DFT results

Compound	Case	Method	Remark	Result
gas-phase dissociation PH(OMe)⁻ → PH + OCH3⁻	-	ωB97M-V//ωB97X-D3(BJ)	not checked against measurements	dissociation energy at 0 K 2.74 eV
amorphous In-Ga mixed oxide with a molar In-to-Ga ratio of 1:1	O atom (bonded to 2 In and 2 Ga at 1.83 to 2.17 Å), melt-quench model no. 2, without defects	LAK on r2SCAN geometries	such values missed their lab check; a learned potential made the glass	quadrupole coupling C_Q of ¹⁷O 2.16 MHz
atomic O on the Al-terminated Al3Ta(110) surface	1.4 O atoms/nm², most stable site	BEEF-vdW on rescaled rev-vdW-DF2 geometries	the same calculation in rev-vdW-DF2 missed its lab check on pure metals	adsorption energy (O taken from gaseous H2O minus H2, negative if exothermic) -1.53 eV
gas-phase dissociative electron attachment e⁻ + SnMe3(NHMe) → SnMe3⁻ + NHMe	-	B2GP-PLYP-D3(BJ)//ωB97X-D3(BJ)	not checked against measurements	thermochemical threshold energy at 0 K 1.41 eV
the reaction SiClN(CH3)2* → SiN(CH3)2* + Cl* on Si-terminated Mo5Si3(110)	-	rev-vdW-DF2	this method missed its lab check	activation barrier from the adsorbed reactant 0.51 eV
reaction MoCp(CO)2(NO)* → Mo(cyclo[CCHCHCHCH])(CO)2(NO)* + H* on Mo(111)	-	r2SCAN+rVV10//rev-vdW-DF2	this method puts whole depositions too far uphill	reaction energy (each species adsorbed separately) 0.39 eV
freestanding 2H-WS₂ (monolayer, 2% biaxial tensile strain) with one adsorbed W atom	-	HSE	the same atoms are lower as another defect; such sites, shapes and spins missed their lab check	net spin moment (charge +1) 1 μB; net spin moment (charge 0) 0.0 μB; net spin moment (charge -1) 1 μB
wurtzite Al₀.₇₅Sc₀.₂₅N alloyed with La at 8.33% of the cation sites	(0001) film, +2% biaxial strain, one Al₃₂Sc₁₂La₄N₄₈ SQS, single-domain	r2SCAN+rVV10	not checked against measurements	elastic constant C11 252 GPa; elastic constant C12 124 GPa; elastic constant C13 117 GPa; elastic constant C33 200 GPa; elastic constant C44 93 GPa